DFT results

According to DFT-LDA, Ni4Co3 in C2/m, #12 has a net magnetic moment of 1.05 μB/atom.
According to HISS, Pb2RuCaO6 in R-3, #148 (R-3 order with 50% unlike pairs) has a net magnetic moment of 0.20 μB/atom.
At the DFT (PBEsol) level, Cr2ScSi2 in I4/mmm, #139 (remark: not the ground state; doubtful) shows a net magnetic moment of 0.16 μB/atom.
At the HSE06 hybrid DFT level, FeTiSi2 in Fm-3m, #225 (on the lattice of MnFeSi2) shows a net magnetic moment of 0.64 μB/atom.
According to DFT (PBEsol), IrRh2Fe3Pt2 in Fmmm (on the lattice of IrRh2Fe3Co2) has a net magnetic moment of 1.11 μB/atom.
According to MN15-L, L12 Pt3Cr in Pm-3m, #221 has a net magnetic moment of 0.77 μB/atom. In experiments on Pt3Cr (Pm-3m), the saturation moment per atom is 0.545 μB (Cu3Au type, 0 K, ordered state).
According to WC, ErPdSb in F-43m has a net magnetic moment of 0.89 μB/atom.
At the HSEsol level, NiCo3Pt in R3m, #160 (+1.5% uniaxial strain along [010]) shows a net magnetic moment of 1.42 μB/atom.
According to HISS, Co6TiSi5 in Cmmm, #65 (at 6 GPa) has a net magnetic moment of 0.50 μB/atom.
At the DFT (PBEsol) level, Ru2MnMg in R-3m, #166 (+3% biaxial strain in the (0001) plane) shows a net magnetic moment of 0.00 μB/atom.
At the DFT-LDA level, TaV2C2 in P63/mmc (on the lattice of TaTi2C2) shows a net magnetic moment of 0.10 μB/atom.
At the DFT-LDA level, MnZrSrBaO6 in F-43m, #216 (spins parallel) shows a net magnetic moment of 0.30 μB/atom.